| Compound | Space group | Case | Functional | Result |
|---|---|---|---|---|
| orthorhombic Mg₂RuY | Cmcm | - | r2SCAN | width of the hyperbolic frequency range 0.00 eV; mean imaginary part of the interband dielectric function from 800 to 2500 nm 35 |
| orthorhombic GaK₂NaP₂ | Ibam | - | r2SCAN+rVV10 | mean K Bader volume 23.2 Å³; mean Na Bader volume 9.5 Å³; mean Ga Bader volume 15.0 Å³; mean P Bader volume 39.3 Å³ |
| orthorhombic AsCaSb | Cmcm | - | r2SCAN+rVV10 | mean Ca Bader volume 14.3 Å³; mean Sb Bader volume 32.6 Å³; mean As Bader volume 29.6 Å³ |
| Rb3LaAc2S6 | C2/m | - | HSE06 | computed minimum direct band gap 3.74 eV; computed energy gap including spin-orbit interaction 3.57 eV; computed minimum direct band gap with spin-orbit coupling 3.67 eV |
| monoclinic F₄FrNbNiO₂ | C2 | - | r2SCAN+U | DOS effective mass md* of the conduction band 4.9 m₀; NC (300 K) 2.7e+20 cm⁻³; E(next same-spin CB) − E(lowest CB) 0.00 eV; hole effective mass mp* 9.0 m₀; valence-band density-of-states effective mass 14 m₀; hole effective density of states (Nv) at 300 K 1.3e+21 cm⁻³ |
| NpAsSe | P21/m | - | r2SCAN | main component Vzz of the EFG tensor at As -30.7 ×10²¹ V/m²; EFG asymmetry parameter η at the As site 0.30; magnitude of e²qQ/h at the As site 231 MHz; max. NQR freq. (As) 117 MHz; main component Vzz of the EFG tensor at Se -2.60 ×10²¹ V/m²; EFG asymmetry parameter η at the Se site 0.41 |
| monoclinic Br₃CeK | C2/m | - | r2SCAN+U shifted to the HSE06 gap | computed onset energy in excess of the band gap Eg 0.32 eV; direct absorption edge (α = 10 μm⁻¹) 1.40 eV |
| monoclinic AuNiY | C2/m | - | r2SCAN | formation energy per atom -0.62 eV atom⁻¹ |
| CoCr4Te8 | P-3m1 | - | r2SCAN | average net Bader charge per Co atom 0.23 e; average net Bader charge per Cr atom 0.98 e; average net Bader charge per Te atom -0.52 e |
| monoclinic IrLaY | C2/m | 193Ir Mössbauer parameters | r2SCAN | δ(Ir) relative to metallic Ir 2.46 mm/s |
| C11H14Cl2O | P21 | - | r2SCAN+rVV10 | pressure coefficient of the band gap dE_g/dP -51.8 meV/GPa; computed change in band gap per unit volumetric strain 0.57 eV; computed hydrostatic deformation potential of the lowest direct gap (dE/d ln V) 0.41 eV; bulk modulus B 11.1 GPa |
| orthorhombic AgCsPaS₃ | Cmcm | - | r2SCAN+rVV10 | formation energy per atom -1.49 eV atom⁻¹ |
| Y2MnGa6 | Fm-3m | - | r2SCAN + SOC | spin-only magnetisation 0.18 T |
| hexagonal C₂GeNb₄Zn | P6̄m2 | - | r2SCAN | atomic volume 14.5 Å³ per atom |
| tetragonal BaCu₂F₈ | I422 | - | r2SCAN | formation energy per atom -2.30 eV atom⁻¹ |
| orthorhombic barium tetrafluorostannate | Amm2 | - | r2SCAN | computed E_gap 3.51 eV |
| rhombohedral AlCr₃Se₈V | R3m | - | r2SCAN | ρ_calc 5.13 g/cm^3 |
| NiCu4Zn15 | P4/mmm | - | r2SCAN | formation energy per atom -0.08 eV atom⁻¹ |
| monoclinic BiF₆RbTl₂ | P2₁/c | - | r2SCAN | main component Vzz of the EFG tensor at Bi -7.04 ×10²¹ V/m²; EFG asymmetry parameter η at the Bi site 0.82; magnitude of e²qQ/h at the Bi site 71.9 MHz; max. NQR freq. (Bi) 11.3 MHz |
| ZrFeAl | Imma | - | r2SCAN | ρλ product along the least favorable axis 24.6 ×10⁻¹⁶ Ω m²; current spin polarisation P 8 % |
| TaNbIr2 | P4/mmm | - | r2SCAN | ρλ product along the least favorable axis 6.47 ×10⁻¹⁶ Ω m² |
| monoclinic Ag₃GeSn₂Te₆ | C2/m | - | r2SCAN+rVV10 | number of 4d electrons per silver atom in filled states 9.9; occupied Ag 4d band centre relative to EF -4.30 eV; number of 5s electrons per tin atom in filled states 1.6; occupied Sn 5s band centre relative to EF -6.80 eV; number of 5p electrons per tin atom in filled states 2.1; number of 4s electrons per germanium atom in filled states 1.8 |
| SrRh2O4 | Pnma | - | HSE06 | computed minimum direct band gap 2.48 eV; computed energy gap including spin-orbit interaction 2.49 eV |
| Sr2IrAuN | P4/mmm | - | r2SCAN | ρλ product along the least favorable axis 27.3 ×10⁻¹⁶ Ω m² |
| monoclinic Ir₂Mg₃Y₄ | P2/m | - | r2SCAN | atomic volume 25.0 Å³ per atom |
| tetragonal CsH₄N₂O₂P | P4₃2₁2 | - | r2SCAN | E_hull 0.0 meV atom⁻¹; cohesive energy per atom 4.02 eV atom⁻¹; ρ_calc 3.12 g/cm^3 |
| tetragonal AgCa₂In₅ | I4/mmm | - | r2SCAN | ρλ product along the least favorable axis 14.2 ×10⁻¹⁶ Ω m² |
| rhombohedral Cr₂MnNiO₆ | R3 | - | HSE06 | computed E_gap 2.95 eV |
| monoclinic Au₂In₃Sr | C2/m | - | r2SCAN | average net Bader charge per Sr atom 1.45 e; average net Bader charge per Au atom -1.16 e; average net Bader charge per In atom 0.29 e |
| YTiGe | P4/nmm | - | r2SCAN | real relative permittivity (n² − k²) at 633 nm 9.9; dielectric loss factor ε″ at 633 nm wavelength 19 |
| Sc3RhAu2 | P4/mmm | - | r2SCAN | computed E_gap 0.00 eV |
| tetragonal AcAg₂Ge₂ | I4/mmm | - | r2SCAN | reflectance dip wavelength 570 nm; R_min at the reflectivity dip 43 % |